Experiment gives Ni on ZrO2 a work of adhesion of 0.9 J/m² (liquid metal). r²SCAN+rVV10 gives the interface between Ni(111) and baddeleyite-structured ZrO2(001) (remark: this method failed a lab check: a work of adhesion's change between two substrates) a work of separation of 1.64 J/m², a work of adhesion (at most twice the metal's surface energy) of 1.64 J/m² and a contact angle of 110 degrees.

r²SCAN+rVV10 gives HgCdTe2(001) [zincblende (100)] on a Ca4Al6O13(100) substrate a work of separation of 0.45 J/m², a shortest distance across of 2.39 Å and an interface dipole of 0.73 eV.

r²SCAN+rVV10 predicts that FeNi3(100) on a TlCl(100) substrate (remark: this method failed a lab check: work of separation) has a work of separation of 0.69 J/m².

r²SCAN+rVV10 predicts that the interface between W(110) and MoN-terminated MoN(11−20) has a work of separation of 4.76 J/m², a work of adhesion (at most twice the metal's surface energy) of 4.76 J/m², a contact angle of 78 degrees and a spacing of 2.07 Å.

r²SCAN+rVV10 gives Ca2GeO4(010) on a SrTiN2(001) substrate a work of separation of 0.89 J/m², a shortest distance across of 2.22 Å and an interface dipole of -0.29 eV.

r²SCAN+rVV10 predicts that CdO(100) on a SrSe(100) substrate has a work of separation of 0.71 J/m², a shortest distance across of 2.64 Å and an interface dipole of -0.10 eV.

r²SCAN+rVV10 predicts that Sn(100) on Sn-ended Ti2SnC(0001) (211 MAX structure) has a work of separation of 1.27 J/m², a work of adhesion (at most twice the metal's surface energy) of 1.19 J/m², a contact angle of 0 degrees and a spacing of 2.84 Å.

r²SCAN+rVV10 predicts that NdGa2(10-12) on a BaHCl(001) substrate (remark: this method failed a lab check: work of separation) has a work of separation of 0.61 J/m².

r²SCAN+rVV10 predicts that the interface between V(110) and PtSi(011) (remark: this method failed its lab check) has a work of separation of 3.88 J/m², a work of adhesion (at most twice the metal's surface energy) of 3.88 J/m² and a contact angle of 71 degrees.

r²SCAN+rVV10 predicts that P63/mmc Hf(0001) on Pm-3m SrTiO3(100) (remark: this method failed a lab check: work of separation) has a work of separation of 3.11 J/m².

r²SCAN+rVV10 predicts that Cu(111) on a Zr(0001) substrate has a work of separation of 3.77 J/m², a shortest distance across of 2.58 Å and a contact potential of 0.69 eV.

r²SCAN+rVV10 predicts that Ir(110) on an InGaN2(100) [wurtzite (11-20)] substrate (remark: this method failed a lab check: work of separation) has a work of separation of 2.92 J/m².